At the PBE0-D3(BJ)//ωB97X-D3(BJ) (ωB97X-V for some structures) level, the gas-phase reaction MoO2(acac)2 + SiH(NH2)3 → MoH(O)2(acac) + Si(NH2)3(OC(CH3)(CHC(O)(CH3))) (second reactant: a molecular model of a hydride on nitride; surface modeled: silicon nitride; acac: acetylacetonate) (remark: not checked against measurements; part of the path wasn't followed, so the barrier may be higher) shows an activation enthalpy at 298 K relative to the separated reactants on the singlet surface of 101.9 kJ mol⁻¹.

According to PW6B95-D3(BJ)//ωB97X-D3(BJ), the gas-phase silylation MoOCl3 + Si2Cl6 → MoO(SiCl3)Cl2 + SiCl4 (remark: not checked against measurements) has an enthalpy of the doublet transition state relative to the separated reactants at 298 K of 143.6 kJ mol⁻¹.

According to ωB97M-V//ωB97X-D3(BJ), the gas-phase proton-transfer reaction AlH(CH3)F + HF → AlHF2 + CH4 (remark: this method missed its lab check on activation energies) has an activation enthalpy at 298 K relative to the separated reactants on the singlet surface of -24.4 kJ mol⁻¹.

At the PBE0-D3(BJ)//ωB97X-D3(BJ) level, the gas-phase proton-transfer reaction TiCl4 + HBr → TiBrCl3 + HCl (remark: the same calculation in ωB97M-V missed its lab check on activation energies) shows an activation enthalpy at 298 K relative to the separated reactants on the singlet surface of 41.4 kJ mol⁻¹.

According to PW6B95-D3(BJ)//ωB97X-D3(BJ), the metathesis reaction MoBr4 + SiH2I2 → MoBr3I + SiH2BrI in the gas phase (remark: not checked against measurements) has a 298 K activation enthalpy for the triplet channel measured from the separated-reactant asymptote of 53.3 kJ mol⁻¹.

At the PW6B95-D3(BJ)//ωB97X-D3(BJ) level, the gas-phase reaction HfI4 + Si(OH)(CH3)(OSiH3)2 → Hf(OSi(CH3)(OSiH3)2)I3 + HI (second reactant: a molecular model of a silanol beside a methyl; surface modeled: a low-k organosilicate) (remark: not checked against measurements; another of the model's groups binds in the highest saddle, which may lie too low) shows an activation enthalpy at 298 K relative to the separated reactants on the singlet surface of -31.5 kJ mol⁻¹.

At the PW6B95-D3(BJ)//ωB97X-D3(BJ) level, the gas-phase protolysis TaH2I3 + H2 → TaH3I2 + HI (remark: the same calculation in ωB97M-V missed its lab check on activation energies; the saddle lies below the separated products) shows an activation enthalpy at 298 K relative to the separated reactants on the singlet surface of 138.6 kJ mol⁻¹.

At the PW6B95-D3(BJ)//ωB97X-D3(BJ) level, the gas-phase protolysis MoH2Cp2 + CH3CH(CH3)OH → MoH(CH3CH(CH3)O)Cp2 + H2 (remark: the same calculation in ωB97M-V missed its lab check on activation energies) shows an activation enthalpy at 298 K relative to the separated reactants on the singlet surface of 220.2 kJ mol⁻¹.